Computed values

## Mo2 N3 (space group No. 194)
DFT (r2SCAN) results
formation energy from the elements: -0.16 eV per atom

## Hf1 O6 Pd2 (space group No. 31)
DFT (r2SCAN) results
formation energy from the elements: -1.54 eV per atom

## Cu3 Lu5 O12 (space group No. 199), (110) face
r2SCAN+U results
remark: may be polar
surface energy: 1.04 J m-2

## MgIrAs2Se6 (space group Pca21)
r2SCAN+rVV10 results
atomic volume: 21.4 Å3/atom

## olivine-type LiMgPO<sub>4</sub>
DFT (r2SCAN) results
shear elastic modulus: 66 GPa
E: 161 GPa

## F1 Se2 Y1 (space group No. 125)
r2SCAN+rVV10 results
magnetic moment: 0.00 Bohr magnetons per atom

## Fe1 O7 Si2 Sr2 (space group No. 113)
r2SCAN+U results
incompressibility: 93 GPa

## Si5 Y2 (space group No. 141)
DFT (r2SCAN) results
ρ: 3.88 g/cc
signed distance to the hull of all other phases (positive above): 169 meV/atom
cohesive energy E<sub>c</sub>: 4.89 eV per atom
total density of states (TDOS) at E<sub>F</sub>: 0.36 per eV per atom